Calculated properties

* silicon, complex of zinc at a substitutional site and arsenic at a substitutional site, net charge 0, electron spin 1/2, roughly Cs local symmetry: DD-PBE0 on HSE06 geometries net unpaired spin on all arsenic atoms combined 0.01 electrons, net unpaired spin on all silicon atoms combined 0.89 electrons, net unpaired spin on all zinc atoms combined 0.11 electrons
* gallium nitride, arsenic replacing nitrogen, spin-1/2 center with charge +1 and roughly C1 symmetry: PBEsol on HSE06 geometries net unpaired spin on all arsenic atoms combined 0.27 electrons, net unpaired spin on all gallium atoms combined 0.11 electrons, net unpaired spin on all nitrogen atoms combined 0.62 electrons
* alpha-quartz SiO2 (P3221), As on Si's site, charge 0, spin 1/2, about C2 symmetry: DD-PBE0 on HSE06 geometries (remark: this charge is never the stable one) net unpaired spin on all arsenic atoms combined 0.41 electrons, net unpaired spin on all oxygen atoms combined 0.58 electrons, net unpaired spin on all silicon atoms combined 0.01 electrons
* gallium arsenide, complex of a gallium vacancy and nitrogen replacing arsenic, spin-1/2 center with charge -2 and roughly C1 symmetry: DD-PBE0 on HSE06 geometries net unpaired spin on all arsenic atoms combined 0.83 electrons, net unpaired spin on all gallium atoms combined 0.17 electrons, net unpaired spin on all nitrogen atoms combined 0.00 electrons
* 4H-silicon carbide (No. 186), complex of a silicon vacancy and arsenic replacing silicon, kk configuration on the Si sublattice in 4H, -2 charge state, total spin 1/2, near-C1 symmetry: PBEsol on HSE06 geometries net unpaired spin on all arsenic atoms combined 0.00 electrons, net unpaired spin on all carbon atoms combined 0.93 electrons, net unpaired spin on all silicon atoms combined 0.07 electrons
* carbon (No. 227), complex of a single vacancy and arsenic at a substitutional site, paramagnetic S = 1/2 center, net charge 0, roughly C2h geometry: HSE06 net unpaired spin on all arsenic atoms combined -0.01 electrons, net unpaired spin on all carbon atoms combined 1.01 electrons
* zinc oxide, arsenic replacing oxygen, net charge 0, electron spin 1/2, roughly Cs local symmetry: DD-PBE0 on HSE06 geometries net unpaired spin on all arsenic atoms combined 0.53 electrons, net unpaired spin on all oxygen atoms combined 0.27 electrons, net unpaired spin on all zinc atoms combined 0.21 electrons
* β-silicon nitride, arsenic replacing silicon, net charge 0, electron spin 1/2, roughly Cs local symmetry: HSE06 (remark: this charge is never the stable one) net unpaired spin on all arsenic atoms combined 0.30 electrons, net unpaired spin on all nitrogen atoms combined 0.61 electrons, net unpaired spin on all silicon atoms combined 0.09 electrons